Simulation summary

formula  symmetry  case  functional  remark  E$_{form}$ (E$_{F}$ at midgap) [eV]
C17H17O5P  P21  F on O's site, site 2a at 0.13 0.66 0.6, in equilibrium with the phases into which the crystal would decompose  r2SCAN+rVV10 with HSE06 band edges  further charges may be stable  0.01
Sr3BN3  P4/mmm  interstitial B, in the growth that favours it most  r2SCAN with HSE06 band edges  further charges may be stable  1.15
Ca$_{4}$NiO$_{6}$ (calcium nickel oxide)  No. 167  Ni$_\text{Ca}$, 6a site (0, 0, 0.25), in equilibrium with the host's decomposition products  r2SCAN with HSE06 band edges  further charges may be stable  0.20
Mg3Nb2O8  Cmce  Cl on O's site, site 8f at 0 0.0 0.24, in the growth that favours it most  r2SCAN with HSE06 band edges  further charges may be stable  -0.25
ScAl3N4  Cm  Sc on Al's site, site 2a at 0.75 0 0.42, in the growth that favours it most  r2SCAN with HSE06 band edges  -  0.58
Sr$_{2}$Ge$_{3}$O$_{8}$  No. 12  Cl$_\text{O}$, most favourable growth environment for this defect, position 4i, (x, y, z) = (0.4, 0, 0.53)  r2SCAN with HSE06 band edges  further charges may be stable  0.73
open-framework Si (Si24)  -  Ga$_\text{Si}$, 8f (0, 0.43, 0.16), growth conditions giving the lowest defect formation energy  r2SCAN with HSE06 band edges  -  0.45
BaGeO3  P212121  La on Ba's site, in the growth that favours it most  r2SCAN with HSE06 band edges  -  -0.07
CsHoZnTe$_{3}$ (cesium holmium zinc telluride)  No. 63  Mn$_\text{Zn}$, growth conditions most conducive to defect formation  r2SCAN+rVV10 with HSE06 band edges  -  0.02
LaSb3O9  Cmcm  Ni on Sb's site, site 8f at 0 0.38 0.59, in the growth that favours it most  r2SCAN with HSE06 band edges  further charges may be stable  3.50
hexagonal perovskite Ba$_{5}$Ta$_{4}$O$_{15}$  -  Ba$_\text{i}$, growth conditions most conducive to defect formation  r2SCAN with HSE06 band edges  -  1.88
RbBe2P3O10  C2/c  interstitial Rb, in the growth that favours it most  r2SCAN with HSE06 band edges  further charges may be stable  2.21